Formula & Case & Method & Remark & Computed mean energy of the Ge p level in the gap (above the valence band edge) [eV] & Computed bottom of the Ge p level in the gap (above the valence band edge) [eV] & Computed top of the Ge p level in the gap (above the valence band edge) [eV] & Ge p gap-state occupancy [%] & Share on Ge of the Ge p level in the gap [%] \\
\hline
3C-SiC (F-43m) with Ge on 3.7% of the C sites (1.8×10²¹ cm⁻³) & periodic array of neutral dopants, at the undoped r2SCAN lattice, no spin-orbit coupling & HSE06 on r²SCAN geometries & not checked against measurements; the valence band edge is ill-defined & 0.59 & 0.43 & 0.84 & 100 & 27 \\